Calculated properties

crystal; symmetry; theory; superconducting temperature by isotropic Eliashberg theory [K]; experimental value
Ag3Hg2GaO2; P-3m1; isotropic Eliashberg theory in PBEsol; 0.0; -
AlB2-type YbSi2; -; isotropic Eliashberg theory in PBEsol; 0.0; -
Y2B3C2; Cmmm; isotropic Eliashberg theory in r²SCAN; 3.6; -
DyPd2Ga3; P6/mmm; isotropic Eliashberg theory in r²SCAN; 1.6; -
Ag3Sn; Pm-3m; isotropic Eliashberg theory in PBEsol; 0.0; Ag3Sn (Pmmn): superconducting temperature = 1.36 K
ZrBeB; I41md; isotropic Eliashberg theory in PBEsol; 1.5; -
ThIr2Ge2; P4/nmm; isotropic Eliashberg theory in r²SCAN; 5.1; -
LiSc2Ir; Fm-3m; isotropic Eliashberg theory in PBEsol; 0.0; -
CaPtP; I41md; isotropic Eliashberg theory in PBEsol; 0.5; -
PaAu2In; Fm-3m; isotropic Eliashberg theory in PBEsol; 0.0; -
RaIn2Ga2; I4/mmm; isotropic Eliashberg theory in PBEsol; 0.0; -
Na2PdH5; P4/mmm; isotropic Eliashberg theory in PBEsol; 0.0; -